{"formula": "film of Pd(111) on Hf-ended SrHfO3(010)", "xc": "r2SCAN+rVV10 with HSE06 band edges", "n-type Schottky barrier height [eV]": 3.12}
{"formula": "film of W2C(111) [Pbcn] on Sr3SiO(010) [Pnma]", "xc": "r2SCAN+rVV10", "smallest cross-interface atomic separation [Å]": 1.89, "interface dipole (ID) [eV]": 1.85}
{"formula": "β-AlIn0.25Ga0.75O3/β-Al0.5Ga1.5O3 on β-Ga2O3(001)", "xc": "a dielectric-dependent hybrid with spin–orbit coupling", "remark": "this method failed a lab check: barrier for holes", "ΔEv (β-AlIn0.25Ga0.75O3 relative to β-Al0.5Ga1.5O3) [eV]": -0.150}
{"formula": "film of Al(110) [Fm-3m] on GaN(11-20) [P63mc], fit 2", "xc": "r2SCAN+rVV10", "smallest cross-interface atomic separation [Å]": 1.87, "interface dipole (ID) [eV]": -0.393}
{"formula": "film of Mg2NF(001) [I41/amd] on Ba3V2O8(0001) [R-3m]", "xc": "r2SCAN+rVV10", "W_sep [J/m2]": 0.588, "smallest cross-interface atomic separation [Å]": 2.09, "interface dipole (ID) [eV]": 1.96}
{"formula": "film of Ti2InN(0001) [P63/mmc] on LaTaO4(100) [P21/c], fit 2", "xc": "r2SCAN+rVV10", "smallest cross-interface atomic separation [Å]": 1.92, "interface dipole (ID) [eV]": 2.75}
{"formula": "film of PrN(100) [Fm-3m] on CuBS2(101) [I-42d]", "xc": "r2SCAN+rVV10", "W_sep [J/m2]": 1.33, "smallest cross-interface atomic separation [Å]": 1.92, "interface dipole (ID) [eV]": -1.47}
{"formula": "Ru(0001) on HfO2(111) (baddeleyite structure)", "xc": "r2SCAN+rVV10 with HSE06 band edges", "n-type Schottky barrier height [eV]": 2.09}
{"formula": "film of Ge(100) [Fd-3m] on ZnCr2O4(100) [Fd-3m]", "xc": "r2SCAN+rVV10", "smallest cross-interface atomic separation [Å]": 1.82, "interface dipole (ID) [eV]": -0.620}
{"formula": "cubic AuIn2", "sg": "Fm-3m, cubic", "xc": "DFT-r2SCAN", "magnetic moment per atom [μB per atom]": 0.00}
{"formula": "film of Sn(100) on MoN-ended MoN(11−20)", "xc": "r2SCAN+rVV10", "W_sep [J/m2]": 2.20, "metal–substrate work of adhesion Wa (not exceeding 2σ_metal) [J/m2]": 1.19, "Young contact angle θY [degrees]": 0, "interfacial distance [Å]": 2.05}
{"formula": "P42/mnm CoGa3(001) on Fm-3m TaN(100)", "xc": "r2SCAN+rVV10", "W_sep [J/m2]": 2.31, "smallest cross-interface atomic separation [Å]": 2.22, "V_CPD [eV]": 1.13}